Computed values

Q: What does r2SCAN on r2SCAN+rVV10 geometries give for an F atom (in C2F4; bonded to C; one of 4 alike) of reacted C2F4 (turned into C2HF4O (with OH from the slab, on Si)) on hydroxylated α-cristobalite SiO₂(101) (single silanols, 4.9 OH/nm²) (surface coverage 0.61 nm⁻²) (remark: other products may be lower)?
A: The initial-state Bader charge of F (no core hole) is -0.65 e, the q_Bader(F) with the core hole (hole charge included) is 0.07 e, the number of electrons gained by the adsorbate on core-hole formation from Bader analysis, which overestimates the charge transfer is 0.21 and the full span of initial-state F 1s XPS shifts within the set of like atoms (highest − lowest) is 0.33 eV.

Task: estimate the r2SCAN on r2SCAN+rVV10 geometries result for an F atom (bonded to Al of the surface) of reacted WF6 (split into F5W (on Al) and F (on Al)) on adsorbate-free Al(111) (surface coverage 0.91 nm⁻²) (remark: other products may be lower).
Answer: initial-state Bader charge of F (no core hole) -0.88 e, q_Bader(F) with the core hole (hole charge included) -0.07 e and number of electrons gained by the adsorbate on core-hole formation from Bader analysis, which overestimates the charge transfer 0.33

Q: What does r2SCAN on r2SCAN+rVV10 geometries give for an F atom (bonded to W, and to In of the surface; one of 2 alike) of intact adsorbed WF6 on non-crystalline InGaZnO₄ carrying 6.9 OH per nm² of surface (surface coverage 0.86 nm⁻²) (remark: one small patch, and a learned potential made the glass; the surface is metastable, as it has a lower form; a bond of the surface opens)?
A: The initial-state Bader charge of F (no core hole) is -0.71 e, the q_Bader(F) with the core hole (hole charge included) is -0.02 e, the number of electrons gained by the adsorbate on core-hole formation from Bader analysis, which overestimates the charge transfer is 0.19 and the full span of initial-state F 1s XPS shifts within the set of like atoms (highest − lowest) is 0.16 eV.

Q: What does r2SCAN on r2SCAN+rVV10 geometries give for an F atom (in F4S, which has no bond to the surface; bonded to S; F-S 1.68 Å; one of 2 alike) of reacted SF6 (split into F4S (with no bond to the surface) and 2 × F (on Si)) on Si(100)-(2×1) with the dangling bond of every dimer atom saturated by one H (surface coverage 0.85 nm⁻²) (remark: other products may be lower)?
A: The initial-state Bader charge of F (no core hole) is -0.67 e and the full span of initial-state F 1s XPS shifts within the set of like atoms (highest − lowest) is 0.17 eV.

Task: estimate the r2SCAN on r2SCAN+rVV10 geometries result for an F atom (bonded to Al and Ru of the surface; one of 2 alike) of reacted NF3 (split into N (on Al and Ru) and 3 × F (on Al and Ru)) on pristine RuAl(110) (surface coverage 1.00 nm⁻²) (remark: other products may be lower).
Answer: initial-state Bader charge of F (no core hole) -0.83 e, q_Bader(F) with the core hole (hole charge included) -0.10 e, number of electrons gained by the adsorbate on core-hole formation from Bader analysis, which overestimates the charge transfer 0.30 and full span of initial-state F 1s XPS shifts within the set of like atoms (highest − lowest) 0.07 eV

Q: What does r2SCAN on r2SCAN+rVV10 geometries give for an F atom (bonded to Nb; F-Nb 1.87 Å; one of 2 alike) of gaseous niobium pentafluoride (NbF5) (free molecule)?
A: The initial-state Bader charge of F (no core hole) is -0.63 e and the q_Bader(F) with the core hole (hole charge included) is 0.06 e.

Task: estimate the r2SCAN on r2SCAN+rVV10 geometries result for a surface F atom (bonded to Al, and to Al of the adsorbate; 0.4 Å above the adsorbate-free surface's top heavy atom) beside intact adsorbed AlMe2Cl on amorphous Al₂O₃ surface with F at an areal density of 7.2 atoms/nm² (surface coverage 0.90 nm⁻²) (remark: one small patch, and a learned potential made the glass; the surface is metastable, as it has a lower form; a bond of the surface opens).
Answer: initial-state Bader charge of F (no core hole) -0.89 e and q_Bader(F) with the core hole (hole charge included) -0.07 e

Task: estimate the r2SCAN on r2SCAN+rVV10 geometries result for an F atom (bonded to C; one of 3 alike) of intact adsorbed CF3COOH on adsorbate-free Cu(111) (surface coverage 1.14 nm⁻²) (remark: the hole is probably overscreened in this small cell; a charge-transfer final state, so the main line may lie higher).
Answer: q_Bader(F) with the core hole (hole charge included) 0.04 e and number of electrons gained by the adsorbate on core-hole formation from Bader analysis, which overestimates the charge transfer 0.67

Q: What does r2SCAN meta-GGA give for a defect pair of a phosphorus-on-silicon substitution and a fluorine-on-carbon substitution in 4H-SiC (P6₃mc, #186) (4H polytype, charge 0, on the Si site with 4 C at 1.89 to 1.90 Å and the C site with 4 Si at 1.89 Å, atom: F with 2 Si at 1.62 to 1.95 Å, part of the defect)?
A: The ground-state partial charge on fluorine from Bader analysis is -0.96 e.

Task: estimate the r2SCAN meta-GGA result for a defect pair of the fluorine interstitial and a silicon-on-hafnium substitution in m-HfO₂ (charge -1, atom: F with 1 Si at 1.54 Å, part of the defect).
Answer: ground-state partial charge on fluorine from Bader analysis -0.86 e

Q: What does r2SCAN on r2SCAN+rVV10 geometries give for an F atom (bonded to Si of the surface) of adsorbed atomic F on CoSi₂(111) (bare, Si-Co-Si termination) (surface coverage 0.91 nm⁻²)?
A: The initial-state Bader charge of F (no core hole) is -0.85 e, the q_Bader(F) with the core hole (hole charge included) is -0.08 e and the number of electrons gained by the adsorbate on core-hole formation from Bader analysis, which overestimates the charge transfer is 0.23.

Task: estimate the r2SCAN meta-GGA result for the fluorine interstitial in NiSi (Pnma, #62) (alternative low-energy configuration, F coordinated to 1 Si and 3 Ni, 1.02 Å from the closest Si site of the defect-free lattice).
Answer: partial charge on fluorine from Bader analysis -0.91 e and fluorine atomic volume V from Bader partitioning 8.9 Å³